Simulation summary

AlN, cadmium-on-aluminum substitution, charge +1, spin 1, about C1 symmetry, nucleus: Al with 4 N at 1.87 to 1.91 Å, 1.91 Å from the atom with the most spin; PBEsol on HSE06 geometries; ²⁷Al C_Q: 4.37 MHz; local spin population from Voronoi analysis: 0.000 electrons
alpha-Al2O3, defect pair of a hafnium-on-aluminum substitution and a calcium-on-aluminum substitution, charge +1, spin 1/2, about C1 symmetry, nucleus: Al with 6 O at 1.84 to 1.97 Å, 1.87 Å from the atom with the most spin; DD-PBE0 on HSE06 geometries; ²⁷Al C_Q: 1.26 MHz; local spin population from Voronoi analysis: -0.005 electrons